* Sr5In3 [Fmmm], Zr substituting for Sr (8-fold site), 1 in 20: DFT-r2SCAN lattice constant a 12.32 Å, lattice constant b 12.38 Å, lattice constant c 16.20 Å, mean distance from the doped site to its 8 nearest neighbours 3.426 Å, change in volume per atom -2.955 %
* Br$_6$GeRbSc (11-20) [No. 149], 10.5 Å thick film: DFT-PBEsol surface energy 0.16 J/m²
* AsHRb$_2$Zn [No. 11]: DFT-PBEsol electron effective mass 0.36 electron masses
* lanthanum cobalt nitride (LaCoN$_3$) [No. 12], (010) surface plane, 8.0 Å thick film: HISS electron affinity 1.96 eV